[LDA] TiVO4 (Cmmm), +1.2% biaxial strain in the (100) plane: magnetic moment = 0.17 μB/atom